{"formula": "S3Se2Zn5", "sg": "R3m", "case": "at 3 GPa", "xc": "PBE", "calculated lowest direct bandgap [eV]": 1.743}
{"formula": "Ba4KOSb3", "sg": "I4/mcm", "case": "-2.25% biaxial strain in the (010) plane", "xc": "PBE", "calculated lowest direct bandgap [eV]": 1.031}